{"compound": "YInN2", "space_group": "R-3m", "method": "HSE06@PBE", "computed energy gap [eV]": 2.49}